Mn2GeSe4 (space group Pnma, #62) (absolute temperature 600 K) was studied in r2SCAN meta-GGA, where its cubic forces at classical thermal displacements percent of harmonic equals 28, its four phonon percent of heat carrying phonons scattering equals 14 and its tunnelling percent of conductivity equals 33. Within r2SCAN+rVV10, Cu2MgSiTe4 (space group I-42m, #121) (absolute temperature 300 K) is found to have a cubic forces at classical thermal displacements percent of harmonic of 21, a four phonon percent of heat carrying phonons scattering of 18 and a tunnelling percent of conductivity of 1. Within r2SCAN meta-GGA, Li5TaO5 (space group C2/m, #12) (absolute temperature 300 K) is found to have a cubic forces at classical thermal displacements percent of harmonic of 17, a four phonon percent of heat carrying phonons scattering of 14 and a tunnelling percent of conductivity of 13. Within r2SCAN meta-GGA, Mg2ZnN2 (space group I4/mmm) (at 600 K) is found to have a cubic forces at classical thermal displacements percent of harmonic of 22, a four phonon percent of heat carrying phonons scattering of 13 and a tunnelling percent of conductivity of 5.